First-principles data

Compound  Space group  Case  Theory  Density of states within about 0.4 eV of the Fermi level [states/eV per atom]
WAl5  P6322  -  N12  0.190
Mg$_{3}$Zn$_{8}$Ga  Cm  neutral Mg vacancy (next to 3 Ga, 1 Mg and 12 Zn), 36 atoms per supercell  GGA-PBEsol  0.292
LaRh$_{2}$Si$_{2}$  Fmmm  -  GGA-PBEsol  0.525
AgF  P6$_{3}$/mmc  -  GGA-PBEsol  0.550
SnGe$_{9}$  I$\bar{4}$m2  neutral Ge vacancy (site 1 of 5), 30 atoms per supercell  GGA-PBEsol  0.235
NiCu5Al4  P3m1  -  WC  0.496
CaPd$_{2}$NiGa$_{4}$  R$\bar{3}$m  -  HSE06 hybrid DFT  0.311
FeSi-type PdAl  -  -  HSE06 hybrid DFT  0.223